Simulation summary

* MgGeN2 [R3m]: TPSS cell volume per atom 12 A^3/atom
* NbW$_{3}$ [Immm, no. 71]: DFT-LDA cell volume per atom 16 A^3/atom